| formula | symmetry | system | theory | remark | result |
|---|---|---|---|---|---|
| SrRh<sub>2</sub>SiGe | Cmme, no. 67 | Sb<sub>Si</sub>, 1 in every 6 substituted | DFT-r2SCAN | - | DOS near E<sub>F</sub> (about ±0.4 eV) 0.514 states/eV per atom |
| ZrTi<sub>2</sub>VN<sub>4</sub> | F222, no. 22 | - | DFT-HSE06 | doubtful | highest spin moment of any atom 2.154 μB |
| Au4In3Sb | I4/mmm | Al substituting for In (site 1 of 2), 1 in 12 | DFT-r2SCAN | doubtful | DOS near E<sub>F</sub> (about ±0.4 eV) 0.316 states/eV per atom |
| wurtzite BP | - | Ni<sub>B</sub>, 1 in every 36 substituted | r2SCAN+rVV10 | doubtful: the moment doesn't fit the electron count, so bands are partly filled on this k-mesh | total magnetization of the cell 1.113 μB; highest spin moment of any atom 0.498 μB |
| alpha-CuP<sub>2</sub>O<sub>4</sub>H<sub>4</sub> | - | Si<sub>P</sub>, 12.5% Si-doped | PBEsol+DMFT | - | maximum long-time d-shell magnetic moment in the paramagnetic phase 0.942 μB; maximum short-time (τ = 0) d-shell moment 0.977 μB |
| La<sub>3</sub>W<sub>2</sub>N<sub>6</sub> (1 0 1) | I4/mmm, no. 139 | t<sub>film</sub> = 7.8 Å | r2SCAN+SOC | - | DOS near E<sub>F</sub> (about ±0.2 eV) 0.263 states/eV per atom |
| Ni10Al2Se3S | Amm2 | - | r2SCAN+rVV10 | - | theoretical density 6.694 g/cm3; mean NN distance 2.312 Å; cell parameter a 5.001 Å; unit cell dimension b 5.001 Å; c-axis lattice parameter 18.05 Å; avg. distance from Se to its 4 NNs 2.307 Å |
| B2 CoFe | Pm-3m | Si substituting for Fe, 1 in 16 | DFT-r2SCAN | - | substitutional energy -0.61 eV |